When yttrium aluminum oxide (YAl<sub>3</sub>O<sub>6</sub>) (R3) is calculated with TPSS (remark: doubtful), the hole effective mass (harmonic mean over directions) is 1.051 m_e.
When Ga<sub>2</sub>AlPAs<sub>2</sub> (Imm2) is calculated with DFT-LDA, the hole effective mass (harmonic mean over directions) is 0.135 m_e.
We ran GGA-PBE on Gd2GaAlO6 (R-3) (remark: doubtful) and found that its hole effective mass (harmonic mean over directions) is 1.096 m_e.
We ran GGA-PBE on Ge4SSeTe2 (C2/m) (remark: doubtful: the gap is so narrow that the bands may be inverted) and found that its hole effective mass (harmonic mean over directions) is 0.045 m_e.
When ordered In<sub>0.5</sub>Al<sub>1.5</sub>O<sub>3</sub> (Cm) is calculated with GGA-PBEsol, the hole effective mass (harmonic mean over directions) is 5.491 m_e.
We ran GGA-PBE on ordered LiTa<sub>0.5</sub>Nb<sub>0.5</sub>O<sub>3</sub> (C2) (+0.5% uniaxial strain along [001]) (remark: doubtful) and found that its hole effective mass (harmonic mean over directions) is 1.520 m_e.
We ran SCAN on scandium aluminum oxide (ScAlO<sub>3</sub>) (R3c) (-1% uniaxial strain along [1-100]) and found that its hole effective mass (harmonic mean over directions) is 1.139 m_e.
We ran MS2 on a 2D sheet of ordered ZrSe<sub>1.5</sub>S<sub>0.5</sub> and found that its hole effective mass (harmonic mean over directions) is 0.213 m_e.